Calculations on Cu incorporated on the C sublattice in 3C-silicon carbide (charge-neutral, N↑ − N↓ = 3) with r²SCAN yield a diagonal element of the isotropic on-site force-constant matrix of Cu of 18.7 eV/Å².